MACE-MPA-0 (machine-learned potential) gives Al5RhNiCo2Ru (Amm2) a mean atomic volume of 12.5 Å^3/atom. DFT (PBEsol) gives ordered Mg0.875Zn0.125 (P-6m2) (-1% uniaxial strain along [1-100]) a mean atomic volume of 21.0 Å^3/atom.